Calculated properties

[ωB97M-V//ωB97X-D3(BJ)] gaseous TaH2F2⁻, singlet, anion of: difluorodihydridotantalum (remark: a ground state's spin is unsure): electronic energy of the triplet state with respect to the singlet state = 0.14 eV
[r2SCAN on r2SCAN+rVV10 geometries] bare (0001)-oriented cobalt surface, reacted Si(nPr)Cl3 (split into C3H7ClSi (on Co) and 2 × Cl (on Co)), θ = 1.19 nm⁻² (remark: other products may be lower): work function after adsorption = 4.46 eV
[RPBE] Mo adatom on Mo(110), 1.5% biaxial compression (remark: the same calculation in r2SCAN+rVV10 missed its lab check on metal adatoms): adatom adsorption energy, E_ads = E(slab+atom) − E(slab) − E(atom) = -4.640 eV
[transition-state theory on optB88-vdW//r2SCAN+rVV10] amorphous Al2O3 with 7.2 OH per nm², reaction [C4H9O3P]H* + Hf(NMe2)4 → [C4H9O3P]Hf(NMe2)3* + HNMe2 (Hf(NMe2)4 = tetrakis(dimethylamido)hafnium) at a full inhibitor layer of butylphosphonic acid (bound by BuPO3H2 + OH* → PC4H10O3* + H2O; 5.4 per nm²), less one molecule per cell,, 1.11 nm² cell, gas at 10 Pa (remark: not checked against measurements; an upper limit; one patch of a glass that a learned potential made; the reference layer relaxed to a lower form; the slab has a lower form; with estimated vibrations): base-10 logarithm of the reactive sticking coefficient, 250 °C = 0.0
[HSE06 on r2SCAN geometries] low-density a-InGaZnO4 (ρ = 5.53 g/cm³), Zn atom (bonded to 4 O at 1.96 to 2.07 Å), quenched sample no. 5, free of defects (remark: such values missed their lab check; a learned potential made the glass): C_Q(⁶⁷Zn) = 41.4 MHz
[LC-ωPBE-D3(BJ)/SMD//B3LYP-D4] Ge–H bond oxidation by peracetic acid (PAA) in water for the Ge(SiH3)2(OH)-H cluster model of SiGe, 3 additional explicit water molecules, 1 M etchant, single-step oxidation (remark: this method missed its lab check; the change with temperature is unreliable; B3LYP-D4 and ωB97M-V disagree, so the saddle may be misplaced; ωB97M-V's barriers for Ge and SiGe are far above those from measured etch rates): base-10 logarithm of the per-bond Eyring rate in s⁻¹ at 80 °C and an etchant concentration of 1 mol L⁻¹ = -10.4
[r2SCAN] w-AlN, vacancy–Be complex (VAl–BeAl), net magnetization 1 μB (q = +1), 0 μB (q = 0), metastable geometry for q = 0 (remark: the same atoms are lower as another defect; such barriers missed their lab check, and real ones can be far lower): ΔE_b for hole capture, q = 0 (classical, from potential energy curves along the configuration coordinate) = 0.17 eV, Marcus-theory energy barrier to hole capture, initial charge 0 = 0.11 eV
[r2SCAN+rVV10//rev-vdW-DF2] ring fragment cyclo[C(CH2CH3)(SiH3)CHCHCHCH] adsorbed on the Si-terminated CoSi2(111) facet (remark: the same calculation in rev-vdW-DF2 missed its lab check): ΔE_ads (negative for stable adsorption) = -0.63 eV, formation energy relative to CH4(g), SiH4(g) and H2(g) = 7.54 eV
[ωB97M-V//ωB97X-D3(BJ)] gaseous MnO2, name: manganese dioxide: O 2p weight in the excess-electron MO of the relaxed anion = 73 %, Mn 3d weight in the excess-electron MO of the relaxed anion = 25 %, root-mean-square radius of the excess electron's orbital at the optimized anion geometry = 1.4 Å
[RPBE on rescaled rev-vdW-DF2 geometries] Ti in place of one Al atom in the top plane of the Al/Ni-terminated NiAl(110) surface (remark: the same calculation in rev-vdW-DF2 missed its lab check on pure metals): E_sub (Ti replacing Al, solid Ti and Al as references) = 0.49 eV, seg. energy (ref. like site at depth 4.2 Å, negative favors this site) = 0.07 eV
[r2SCAN+rVV10] SiCl4 on the unhydroxylated, clean rutile GeO2(110) slab, coverage 0.93 per nm², reacted: split into SiCl3 (on O) and Cl (on Ge), 1 Si-Cl bond opened (remark: not checked against measurements; depends on the slab's thickness; other products may be lower): reactive adsorption energy E_ads vs. gas-phase adsorbate (more negative = stronger binding) = -1.95 eV
[r2SCAN] ferroelectric LiNbO3 (R3c), Ru on Nb's site (remark: the spin is unsure): unpaired-spin count for q = -3 = 0.0, local magnetic moment on the Ru atom in charge state +2, within its PAW sphere = 0.63 μB, local magnetic moment on the Ru atom in charge state +1, within its PAW sphere = 1.29 μB, local magnetic moment on the Ru atom in charge state 0, within its PAW sphere = 1.99 μB, local magnetic moment on the Ru atom in charge state -1, within its PAW sphere = 1.48 μB, local magnetic moment on the Ru atom in charge state -2, within its PAW sphere = 0.84 μB
[transition-state theory on rev-vdW-DF2//r2SCAN+rVV10] (0001) surface of β-Si3N4 terminated by NH2 (6.0 nm⁻²) and NH (6.0 nm⁻²), etch step (*N)2(*NH)SiF + HF(g) → (*N)2SiF2···*NH2 (HF adding across the Si-N back bond (to *NH); biaxially strained by -4%), 1.38 nm² supercell (remark: r2SCAN+rVV10 missed its lab check on barriers; a lower path may exist): log10 of the elementary-step rate per free surface site in s⁻¹ from the gas at p = 1 Torr and T = 25 °C = -13.1, log10 of the elementary-step rate per free surface site in s⁻¹ from the gas at p = 1 Torr and T = 250 °C = -6.5, log10 of the elementary-step rate per free surface site in s⁻¹ from the gas at p = 1 Torr and T = 600 °C = -3.0, log10 of the forward rate constant (s⁻¹) at 25 °C, starting from the adsorbed reactant = -10.6, log10 of the forward rate constant (s⁻¹) at 250 °C, starting from the adsorbed reactant = -1.0, log10 of the forward rate constant (s⁻¹) at 600 °C, starting from the adsorbed reactant = 4.0
[r2SCAN] amorphous In-Ga-Zn-O (In:Ga:Zn = 1:1:2), O atom (bonded to 3 Zn; to 4 Zn without the defect; 2.59 Å from the defect) at an O vacancy holding one H (charge +1; as H on metal; the missing O was bonded to 1 In, 1 Ga and 2 Zn; nearest metals Zn at 1.9 Å, Ga at 1.9 Å, In at 2.2 Å, Zn at 2.4 Å and In at 3.4 Å) (remark: not checked against measurements; a learned potential made the glass; without the cell's charged background, about 0.2 eV higher per unit of positive charge; with the core hole its sign may differ): initial-state O 1s binding energy relative to the average for oxygen in the defect-free film = 0.17 eV, initial-state O 1s core-level shift (CLS) from the same atom's binding energy in the pristine structure = 0.21 eV
[PBE0-D3(BJ)] the gas-phase reaction GeH3Ph → GeH3 + Ph (remark: not checked against measurements): bond dissociation enthalpy, ΔH_298 = 353.6 kJ/mol, ΔS of reaction at T = 298 K and p = 1 bar = 156 J/(mol K)
[B2GP-PLYP-D3(BJ)//ωB97X-D3(BJ)] the gas-phase dissociative electron attachment e⁻ + [CuF]2 → CuF⁻ + CuF (remark: not checked against measurements): thermochemical onset at 0 K = 0.66 eV
[BEEF-vdW on rev-vdW-DF2 geometries] bare (0001)-oriented ruthenium surface, ordered monolayer of the alkyne C6H10 (R-C≡CH → RCC* + ½ H2, R = butyl), molecular coverage 5.29 nm⁻², 1 per periodic cell (remark: this kind of calculation missed its lab check; such changes were mostly too negative): ΔΦ = -1.35 eV
[HSE06 ΔSCF on r2SCAN geometries] amorphous oxide of In and Zn in the atomic ratio 1:1, O atom (neighbours Zn at 2.04 Å (which has 5 O), In at 2.06 Å (5 O), Zn at 2.15 Å (5 O), In at 2.21 Å (5 O); 2.55 Å from the defect) at interstitial H (charge -1; as H on metal; nearest metals In at 1.8 Å, Zn at 1.9 Å, In at 2.5 Å, In at 2.8 Å and Zn at 2.8 Å) (remark: not checked against measurements; a learned potential made the glass; usually not the lowest form at this charge; without the cell's charged background, about 0.2 eV higher per unit of positive charge): O 1s core-level binding energy shift relative to the O average in the defect-free film = -1.12 eV
[r2SCAN+rVV10] m-ZrO2 (100) slab in vacuum (P21/c, 6 cation layers), with 2 NH in place of 2 O per face in a 28 Å² surface unit cell (remark: not checked against measurements): mean bond length of N bound to 4 cations (inside the film) = 2.13 Å, mean Bader charge of N bound to 4 cations (inside the film) = -1.66 e
[rev-vdW-DF2] atomic H adsorbed on Ir(111) precovered with 3.9 CH per nm², 1.03 nm² cell: smallest bond length between H of the adsorbate and Ir of the surface = 1.60 Å
[HSE06 + transition-state theory with r2SCAN prefactors] an interstitial H2 molecule in amorphous In-Ga-Zn oxide (In:Ga:Zn = 1:2:1), mean over sites beside voids (remark: a learned potential made the glass; not checked against measurements): log10 hop frequency per second over the lowest barrier taking H2 to one H bonded to a metal plus a hydroxyl, charge 0, 100 °C = 5.1, log10 hop frequency per second over the lowest barrier taking H2 to one H bonded to a metal plus a hydroxyl, charge 0, 250 °C = 7.0, log10 hop frequency per second over the lowest barrier taking H2 to one H bonded to a metal plus a hydroxyl, charge 0, 400 °C = 8.0
[r2SCAN] Cu (Fm-3m), Ga on Cu's site at the intrinsic stacking fault on (111) (remark: not checked against measurements): ΔE_seg (site adjacent to the fault plane, nearest position, negative = segregation favored) = -0.065 eV
[PBE0-D3(BJ)] the gas-phase reaction Ni(iPr-dad)2 → Ni(CH3CH(CH3)NCHCHNCHCH3)(iPr-dad) + CH3, iPr-dad: 1,4-diisopropyl-1,4-diazabutadiene (remark: not checked against measurements; a ground state's spin is unsure): Δ_rH(298 K) = 214.8 kJ/mol, molar reaction entropy at 298 K, 1 bar = 171 J/(mol K)
[HSE06-D3(BJ)//r2SCAN+rVV10] Cu2O(100) with a bridging OH density of 5.6 nm⁻², as a model of the native oxide on Cu, reaction O-H* + Hf(MeCp)2Me(OMe) → O-Hf(MeCp)2Me* + MeOH (Hf(MeCp)2Me(OMe) = methoxo(methyl)bis(methylcyclopentadienyl)hafnium), 1.43 nm² surface unit cell (remark: not checked against measurements): reaction energy to the adsorbed products, relative to the separated reactants = -0.93 eV, reaction energy including product desorption, relative to the separated reactants = -0.68 eV, ΔE_des (gaseous product) = 0.25 eV